Calculated properties

Task: estimate the MACE-MPA-0 (machine-learned potential) result for orthorhombic NiSrF₄ (Cmcm, No. 63).
Answer: bulk modulus B 63 GPa

Task: estimate the r²SCAN+D3(BJ) result for triclinic C₁₃H₁₂N₂O₂ (P1̄, No. 2) (+2.4% equibiaxial strain in (001), other strain components zero).
Answer: conduction-band effective mass 9.17 m_0

Q: What does DFT-PBEsol give for AlCo2Cu5 (C2/m)?
A: The D_calc is 8.477 g cm⁻³, the avg. NN distance rNN is 2.486 Å, the unit-cell parameter a is 7.997 Å, the cell parameter along the b axis is 3.566 Å, the length of lattice vector c is 7.092 Å and the lattice angle β of the conventional cell is 116.3 degrees.

Task: estimate the PET-OMat-S (machine-learned potential) result for tetragonal Au₄RhSc₅ (P4/mmm, No. 123).
Answer: V/N 19.1 A^3/atom

Task: estimate the OFR2 result for tetragonal ordered Ba₀.₅Ca₀.₅CoSi (P4mm, No. 99).
Answer: average DOS within approximately ±0.2 eV of the Fermi level 0.542 states/eV per atom

Q: What does DFT (LDA) give for tetragonal ZrVCN (P4mm, No. 99)?
A: The average DOS within approximately ±0.2 eV of the Fermi level is 0.531 states/eV per atom.

Q: What does vdW-DF-cx give for a freestanding sheet of GeSeTe (biaxial in-plane strain ε = -1%)?
A: The lowest zone-center optical phonon frequency (negative if imaginary) is 83.51 cm^-1.

Q: What does DFT-r2SCAN give for orthorhombic Ru₅Mo (Cmmm, No. 65) (pressurized to 6 GPa)?
A: The optical reflectivity at a wavelength of 589 nm is 70.96 %, the refractive index n (λ = 589 nm) is 3.653 and the refractive index n (λ = 193 nm) is 0.756.

Task: estimate the MS-PBEl result for orthorhombic Sn₂CuNiPd₄ (Pmmm, No. 47) (+1.5% [010]/[001] shear strain).
Answer: average DOS within approximately ±0.2 eV of the Fermi level 0.382 states/eV per atom

Q: What does r²SCAN+D3(BJ) give for tetragonal CSe₂ (P4₂/mnm, No. 136) (pressurized to 1 GPa)?
A: The V/N is 27.1 A^3/atom.

Task: estimate the DFT-PBEsol result for wolframite-type WNiO₄ (+2% equibiaxial strain in (010), other strain components zero).
Answer: strong-absorption onset (α = 10 μm⁻¹) 2.346 eV, optical reflectivity at a wavelength of 589 nm 28.02 %, refractive index n (λ = 589 nm) 3.236, absorption index k at 589 nm 0.199, refractive index n (λ = 193 nm) 1.732 and absorption index k at 193 nm 1.160

Q: What does DFT-r2SCAN give for rhombohedral AgRuCa₂O₆ (R3, No. 146)?
A: The magnetization M is 0.10 μB/atom.

Task: estimate the DFT-PBEsol result for rhombohedral ordered Sc₂Cd₀.₅Zn₀.₅Cu (R3̄m, No. 166) (biaxially strained by +1.5% in the (0001) plane).
Answer: V/N 18.5 A^3/atom

Task: estimate the BEEF-vdW result for monoclinic UCs₂O₂I₄ (C2/m, No. 12).
Answer: V/N 43.3 A^3/atom

Task: estimate the CHGNet 0.3.0 (machine-learned potential) result for stannite SnCdCu₂Te₄ ([110] axis strained uniaxially by +1%).
Answer: V/N 31.2 A^3/atom

Task: estimate the BEEF-vdW result for hexagonal CuLuO₂ (P6₃/mmc, No. 194).
Answer: bulk modulus B 116 GPa

Task: estimate the DFT-r2SCAN result for monoclinic PbRhS (P2₁/c, No. 14).
Answer: V/N 20.0 A^3/atom

Task: estimate the EAM (force field) result for rhombohedral AlCu₄Ni₂ (R3m, No. 160) (biaxially strained by -0.8% in the (0001) plane).
Answer: strain energy 1.092 meV/atom and average of the two in-plane principal stresses (tension taken as positive) -1.856 GPa

Task: estimate the DFT (LDA) result for trigonal CoPbLiH₆ (P3m1, No. 156) (remark: doubtful: it includes the strain energy of another functional's geometry).
Answer: ΔEf -0.23 eV per atom

Task: estimate the MACE-MPA-0 (machine-learned potential) result for tetragonal SnFeNa₂Se₄ (I4̄, No. 82) (remark: not the ground state).
Answer: elastic constant C44 11.21 GPa, highest Gamma-point phonon wavenumber of the calculated cell 211.8 cm^-1, Hill-averaged Poisson ratio 0.395, longitudinal wave speed cL in a polycrystal 2.811 km/s, speed of sound (shear waves, polycrystal) 1.172 km/s and Debye temperature from elastic constants 128.8 K

Task: estimate the DFT (LDA) result for trigonal GaAgO₂ (P3m1, No. 156).
Answer: calculated direct gap Eg,dir 1.278 eV
When GaAgO2 (β, cristobalite structure, Pna21) is measured, the band gap is 2.18 eV.

Q: What does DFT (LDA) give for orthorhombic HfCu₂Cs₂Se₄ (C222, No. 21) (remark: doubtful: it includes the strain energy of another functional's geometry)?
A: The ΔEf is -0.99 eV per atom.

Task: estimate the DFT-HSE06 result for trigonal Sn₃TiS₇Te (P3m1, No. 156).
Answer: average DOS within approximately ±0.4 eV of the Fermi level 0.183 states/eV per atom

Q: What does DFT-r2SCAN give for tetragonal CuPtZr₄ (I422, No. 97) (biaxially strained by +1% in the (100) plane)?
A: The average DOS within approximately ±0.2 eV of the Fermi level is 0.978 states/eV per atom, the strain energy is 1.429 meV/atom and the average of the two in-plane principal stresses (tension taken as positive) is 1.244 GPa.

Task: estimate the DFT-HSE06 result for SrPdTl (P-62m) (remark: without LO-TO splitting).
Answer: ω_max(Γ) 130 cm^-1

Task: estimate the r²SCAN+D3(BJ)-ATM result for orthorhombic In₂Rh (Pnma, No. 62).
Answer: average DOS within approximately ±0.4 eV of the Fermi level 0.340 states/eV per atom and structural energy difference relative to the Fm3̄m form -12.12 meV/atom

Task: estimate the TPSS result for alpha-cristobalite SiO₂ (P4₁2₁2, No. 92) (+4.5% [001]/[100] shear strain) (remark: doubtful: the cell may not be fully relaxed).
Answer: harmonic average of the effective mass of holes over crystal directions 1.827 m_0

Task: estimate the DFT (LDA) result for tetragonal TaRuPb₂O₆ (P4/mmm, No. 123).
Answer: magnetization M 0.03 μB/atom

Task: estimate the DFT-PBEsol result for monoclinic ordered CrCu₂Al₂.₅In₁.₅ (C2, No. 5).
Answer: Cr-site bond length averaged over the 10 nearest neighbours 2.698 Å

Q: What does r²SCAN+D3(BJ) give for a freestanding sheet of Sn₃TiSe₈?
A: The calculated direct gap Eg,dir is 0.807 eV.

Q: What does PET-OMat-S (machine-learned potential) give for tetragonal PbInPt (P4/nmm, No. 129)?
A: The ΔEf is -0.32 eV per atom.

Q: What does rev-vdW-DF2 give for rhombohedral H₄SnNCl₃ (R3, No. 146)?
A: The ΔEf is -0.80 eV per atom.